DFT results

We ran optB88-vdW on ZrTi2Pt9 (space group P4/mmm) (remark: doubtful: the average over energy may be far from the value at the Fermi level itself, and can even change the other way) and found that its density of electronic states g(E) within roughly 0.4 eV on either side of the Fermi level is 0.597 states/eV per atom.
When Ga-site Sn (Sn_Ga) (site 2 of 3) in La2Rh3CuGa4 (space group P-4m2) (1 in 16) is calculated with r²SCAN, the density of electronic states g(E) within roughly 0.4 eV on either side of the Fermi level is 0.654 states/eV per atom.
We ran HSE06 on Ti3Cu (space group P4/mmm) and found that its density of electronic states g(E) within roughly 0.4 eV on either side of the Fermi level is 0.649 states/eV per atom.
We ran LDA on CsIBrF (space group I4/mmm) and found that its V/N is 32.7 Å³/atom.